Calculated properties

Compound & Case & Theory & Remark & Result \\
\hline
pristine (-111) facet of m-HfO2 & Cl atom (bonded to 2 Hf of the surface) of reacted WCl6 (split into Cl5W (on Hf and O) and Cl (on Hf)), coverage 0.76 per nm² & PBEsol ΔSCF on r2SCAN+rVV10 geometries & not checked against measurements; other products may be lower & core-level Cl 2p3/2 binding-energy shift (relative to Cl bonded to W in gaseous WCl6) -1.88 eV \\
bare β-Si3N4(0001) & Cl atom (in Cl4Si2; bonded to Si) of reacted Si2Cl6 (split into Cl4Si2 (on N and Si) and 2 × Cl (on Si)), coverage 0.67 per nm² & r2SCAN ΔSCF on r2SCAN+rVV10 geometries & not checked against measurements; the surface is metastable, as it has a lower form; other products may be lower & core-level Cl 2p3/2 binding-energy shift (relative to Cl bonded to Si in gaseous Si2Cl6) -0.84 eV; initial-state part of the Cl 2p3/2 shift (relative to Cl bonded to Si in gaseous Si2Cl6) 0.34 eV; final-state (screening) part of the Cl 2p3/2 shift (relative to Cl bonded to Si in gaseous Si2Cl6) -1.18 eV \\